Simulation summary

ωB97M-V//r2SCAN+rVV10 gives MoOCl4 adsorbed on (101) face of α-cristobalite (SiO2) bearing 4.9 single silanol groups per square nanometer (supercell area of 1.63 nm²) (remark: not checked against measurements) a molecular ΔE_ads (negative for binding) of -0.97 eV.